First-principles data

According to r2SCAN+rVV10, an unsupported (001) thin film of β-phase (C2/m) Ga2O3 with a thickness of 6 cation layers (indexed on a 12.2 × 3.0 × 5.8 Å cell, 2×1 cell, with 1 NH3 taken up on each face per 37 Å² cell) (remark: not checked against measurements) has a mean cation–anion bond length in cation layer 1 (numbered from the surface, average of the two faces) of 1.956 Å, a mean cation–anion bond length in cation layer 2 (numbered from the surface, average of the two faces) of 1.930 Å and a mean cation–anion bond length in cation layer 3 (numbered from the surface, average of the two faces) of 1.930 Å.